Calculated properties

cubic platinum dialuminide (space group Fm-3m, #225), CaF2-type, [100] compression, all other stresses relaxed to zero; RPBE; compressive true stress σ_true at 0.8% compressive strain: 0.68 GPa; compressive true stress σ_true at 2% compressive strain: 1.77 GPa; compressive true stress σ_true at 4% compressive strain: 3.80 GPa; compressive true stress σ_true at 6% compressive strain: 6.40 GPa; compressive true stress σ_true at 8% compressive strain: 9.46 GPa; compressive true stress σ_true at 10% compressive strain: 12.8 GPa
first transition state in the aqueous cleavage of the Si-O bond of Si(OH)3-OCH3 (a cluster model of deposited SiO2) by H3PO4, 3 further explicit waters, etchant at 1 mol/L, associative path; at this point: Si-O forms; ωB97M-V/SMD//B3LYP-D4; Si–O(leaving group) Wiberg bond index: 0.63; IAO charge on the central Si atom: 1.89 e; q_IAO(leaving O): -0.72 e; bond order (Wiberg) of the nascent Si–O bond: 0.27
gas-phase formation of SiCl3CH3 and CH4 from SiCl2(CH3)2 and HCl by protonolysis; transition-state theory with Eckart tunneling on ωB97M-V//ωB97X-D3(BJ) (remark: this method missed its lab check on rates); log10 of the per-collision reaction probability at 100 °C in the high-pressure limit: -30.3; log10 of the per-collision reaction probability at 200 °C in the high-pressure limit: -24.8; log10 of the per-collision reaction probability at 300 °C in the high-pressure limit: -21.2; log10 of the per-collision reaction probability at 400 °C in the high-pressure limit: -18.6
θ-alumina, N–N complex (N_O–N_O), charge +1, spin 1/2, on the O site with 3 Al at a mean 1.79 Å and the O site with 3 Al at a mean 1.79 Å, about C2h symmetry, nucleus: O with 4 Al at 1.76 to 2.00 Å, 2.61 Å from the atom with the most spin, mean of 4 alike; PBEsol on HSE06 geometries (remark: this charge is never the stable one); ¹⁷O A_iso: 1.52 MHz; anisotropic ¹⁷O hyperfine coupling constant b (A∥ = a + 2b): -0.65 MHz; oxygen-17 quadrupole coupling constant (QCC): 1.19 MHz; spin density integrated over the atom's Voronoi cell: 0.003 electrons
reaction Ni(Me-amd)2* → Ni(Me-amd)* + Me-amd* on Al/Ni-terminated NiAl(110) precovered with 7.3 CH3 per nm², 1.64 nm² cell, Me-amd: N,N'-dimethylacetamidinate; harmonic transition-state theory on r2SCAN+rVV10//rev-vdW-DF2 (remark: the same calculation in rev-vdW-DF2 missed its lab check on clean surfaces' barriers; any barrier to entering the layer is left out; may be too fast, as any rise to the separated fragments isn't counted); log10 of the reactive sticking coefficient at 300 °C, neglecting site blocking by the layer: -0.3
BiSbTe3 (space group P2/m), Sr on Bi's site, an ordered alloy, with the pure elements as reservoirs; rev-vdW-DF2 with HSE06 band edges (remark: an unsure finite-size correction; not checked against measurements); defect formation enthalpy with the Fermi energy at midgap: -2.58 eV; favoured charge state with the Fermi energy at the middle of the band gap: -1 e
adjacent Nb_W–C_S complex in free-standing monolayer 2H-WS2; r2SCAN+rVV10 (remark: not checked against measurements); pairing energy (> 0 is attractive) for neutral defects: -0.04 eV
perovskite SrHfO3 with K substituting for 2 Sr and 1 missing O per 8 formula units, min-energy config. found, stress = 0, SG Pm, axes apc ≤ bpc ≤ cpc; r2SCAN+rVV10 (remark: not checked against measurements; includes local shifts around the defects); mean Hf polar displacement ⟨ua⟩: 0.010 angstrom; b component of the average Hf polar displacement: 0.006 angstrom; mean polar displacement Δ_Hf along c: 0.000 angstrom; ionic dipole moment per unit volume from formal charges: 2.3 μC cm⁻²
ordered Hf0.5Zr0.5O2 (space group Pc, #7), Si–Sc complex (Si_Hf–Sc_Hf), polar orthorhombic phase, Hf and Zr in alternate (001) planes, charge -1, C1 symmetry, local vibrational mode: the 3rd highest of 3; PBEsol at r2SCAN's lattice (remark: its lab check passed, but had no case like this; the structure may be metastable in r2SCAN; may lie within the host's longitudinal optical band); harmonic vibrational frequency: 775 1/cm
reaction IrCp(CO)2* → IrCp(CO)* + CO* on Ir(111) precovered with 1.9 (Cp) per nm², periodic surface cell of 1.61 square nanometres; rev-vdW-DF2 (remark: this method missed its lab check on clean surfaces' barriers; an adsorbate's ring lies on the surface, and has nearly left its metal; the layer has a lower arrangement that the search missed); forward barrier Ea,fwd, referenced to the adsorbed reactant: 0.11 eV
BN (space group F-43m), recoiling N atom, bonded to 4 B, 184-atom cell at 0 K, kicked about 3° off [111], 68° from pointing at a bonded neighbour, on a line that passes 0.2 Å from the B atom 4.7 Å ahead, one trajectory after a recoil of 32.6 eV; r2SCAN molecular dynamics; number of surviving B vacancies: 0.00; number of surviving N vacancies: 1; number of surviving interstitials, off-site atoms and antisites: 2; number of same-species replacements: 0.00; final PKA displacement: 2.2 angstrom
monoclinic HfO2 (space group P21/c), Nb on Hf's site next to S on O's site, charge 0, spin 1/2, on the O site with 3 Hf at a mean 2.08 Å, about C1 symmetry; DD-PBE0 on HSE06 geometries; total net spin on hafnium atoms: 0.04 electrons; total net spin on niobium atoms: 0.74 electrons; total net spin on oxygen atoms: 0.18 electrons; total net spin on sulfur atoms: 0.03 electrons